Computed values

Task: estimate the optB88-vdW on rev-vdW-DF2 geometries result for an ordered monolayer of the phosphonic acid C6H7O3P (R-PO(OH)2 → RPO3H* + H*, R = phenyl, H* on a surface anion) on clean monoclinic WO3(001) (areal density 1.84 nm⁻², 1-molecule supercell) (remark: this kind of calculation missed its lab check; such changes were mostly too negative; protons moved, so the layer isn't quite the equation's product).
Answer: work function shift relative to the uncoated surface, from the vacuum potential step in the absence of band bending -1.25 eV

Task: estimate the BEEF-vdW on rev-vdW-DF2 geometries result for an ordered monolayer of the amine C8H19N (R-NH2 → RNH2*, R = octyl) on bare monoclinic HfO2(001) (3.79 molecules per nm², 1 per cell) (remark: this kind of calculation missed its lab check; such changes were mostly too negative).
Answer: work function shift relative to the uncoated surface, from the vacuum potential step in the absence of band bending -2.49 eV

Task: estimate the r2SCAN+rVV10 on rev-vdW-DF2 geometries result for an ordered monolayer of the amine C10H6F17N (R-NH2 → RNH2*, R = 1H,1H,2H,2H-perfluorodecyl) on clean Cu2O(111) surface (areal density 1.61 nm⁻², 1-molecule supercell) (remark: this kind of calculation missed its lab check; such changes were mostly too negative; a non-stoichiometric surface may be more stable; includes a rearrangement of the surface; the reference surface relaxed to a lower form).
Answer: work function shift relative to the uncoated surface, from the vacuum potential step in the absence of band bending -0.98 eV

Q: What does optB88-vdW on rev-vdW-DF2 geometries give for an ordered monolayer of the alkyne C14H26 (R-C≡CH → RCC* + ½ H2, R = dodecyl) on unmodified cobalt (0001) (areal density 3.81 nm⁻², 1-molecule supercell) (remark: this kind of calculation missed its lab check; such changes were mostly too negative; noisy by about 0.05 eV)?
A: The work function change upon coating is -1.15 eV.

Task: estimate the optB88-vdW on rev-vdW-DF2 geometries result for an ordered monolayer of the amine C4H11N (R-NH2 → RNH2*, R = butyl) on clean TiO2 anatase (101) (areal density 3.45 nm⁻², 2-molecule supercell) (remark: this kind of calculation missed its lab check; such changes were mostly too negative).
Answer: work function shift relative to the uncoated surface, from the vacuum potential step in the absence of band bending -2.18 eV

Q: What does r2SCAN+rVV10 on rev-vdW-DF2 geometries give for an ordered monolayer of the thiol C11H24OS (R-SH → RS* + ½ H2, R = 11-hydroxyundecyl) on clean TiN(100) surface (areal density 3.2 nm⁻², 2-molecule supercell) (remark: this kind of calculation missed its lab check; such changes were mostly too negative)?
A: The work function change upon coating is 1.18 eV.

Q: What does optB88-vdW on rev-vdW-DF2 geometries give for an ordered monolayer of the carboxylic acid C11H5F17O2 (R-COOH → RCOO* + H*, R = 1H,1H,2H,2H-perfluorodecyl, H* on a surface anion) on pristine α-Al2O3(0001) (areal density 2.04 nm⁻², 2-molecule supercell) (remark: this kind of calculation missed its lab check; such changes were mostly too negative; a surface atom has sunk, which raises the work function, and another form may be as low)?
A: The work function shift relative to the uncoated surface, from the vacuum potential step in the absence of band bending is 0.28 eV.

Q: What does BEEF-vdW on rev-vdW-DF2 geometries give for an ordered monolayer of the thiol C11H25NS (R-SH → RS* + ½ H2, R = 11-aminoundecyl) on unmodified ruthenium (0001) (areal density 4.54 nm⁻², 2-molecule supercell) (remark: this kind of calculation missed its lab check; such changes were mostly too negative)?
A: The work function change upon coating is -1.91 eV.

Task: estimate the optB88-vdW on rev-vdW-DF2 geometries result for an ordered monolayer of the phosphonic acid C12H27O3P (R-PO(OH)2 → RPO3H* + ½ H2, R = dodecyl) on bare Cu(100) (3.94 molecules per nm², 1 per cell) (remark: this kind of calculation missed its lab check; such changes were mostly too negative; noisy by about 0.05 eV).
Answer: work function change upon coating -1.31 eV

Task: estimate the optB88-vdW on rev-vdW-DF2 geometries result for an ordered monolayer of the aminosilane C12H29NSi (O-H* + R-SiMe2(NMe2) → O-SiMe2R* + HNMe2, R = octyl) on α-quartz SiO2(0001) with a surface concentration of geminal silanols of 9.7 × 10¹⁴ cm⁻² (areal density 2.44 nm⁻², 2-molecule supercell) (remark: this kind of calculation missed its lab check; such changes were mostly too negative).
Answer: work function shift relative to the uncoated surface, from the vacuum potential step in the absence of band bending -0.99 eV

Task: estimate the BEEF-vdW on rev-vdW-DF2 geometries result for an ordered monolayer of the sulfonic acid C8H18O3S (R-SO3H → RSO3* + ½ H2, R = octyl) on unmodified molybdenum (110) (areal density 3.58 nm⁻², 1-molecule supercell) (remark: this kind of calculation missed its lab check; such changes were mostly too negative).
Answer: work function change upon coating -2.56 eV

Task: estimate the r2SCAN+rVV10 on rev-vdW-DF2 geometries result for an ordered monolayer of the thiol C18H38S (R-SH → RS* + H*, R = octadecyl, H* on a surface anion) on bare wurtzite ZnO(10-10) (areal density 3.98 nm⁻², 2-molecule supercell) (remark: this kind of calculation missed its lab check; such changes were mostly too negative).
Answer: work function shift relative to the uncoated surface, from the vacuum potential step in the absence of band bending -0.69 eV

Q: What does BEEF-vdW on rev-vdW-DF2 geometries give for an ordered monolayer of the phosphonic acid C12H27O3P (R-PO(OH)2 → RPO3H* + ½ H2, R = dodecyl) on bare Ag(111) (4.63 molecules per nm², 1 per cell) (remark: this kind of calculation missed its lab check; such changes were mostly too negative)?
A: The work function change upon coating is -0.57 eV.

Q: What does BEEF-vdW on rev-vdW-DF2 geometries give for an ordered monolayer of the amine C8H19N (R-NH2 → RNH2*, R = octyl) on bare monoclinic ZrO2(-111) (2.25 molecules per nm², 1 per cell) (remark: this kind of calculation missed its lab check; such changes were mostly too negative)?
A: The work function shift relative to the uncoated surface, from the vacuum potential step in the absence of band bending is -1.57 eV.

Task: estimate the rev-vdW-DF2 result for an ordered monolayer of the amine C10H6F17N (R-NH2 → RNH2*, R = 1H,1H,2H,2H-perfluorodecyl) on unmodified tungsten (110) (areal density 2.36 nm⁻², 1-molecule supercell) (remark: this kind of calculation missed its lab check; such changes were mostly too negative).
Answer: work function change upon coating -1.29 eV

Task: estimate the optB88-vdW on rev-vdW-DF2 geometries result for an ordered monolayer of the thiol C11H24S (R-SH → RS* + ½ H2, R = undecyl) on unmodified gold (111) (areal density 3.92 nm⁻², 2-molecule supercell) (remark: this kind of calculation missed its lab check; without the metal adatoms that real thiolates bind; such changes were mostly too negative; noisy by about 0.05 eV; without the herringbone reconstruction).
Answer: work function change upon coating -1.40 eV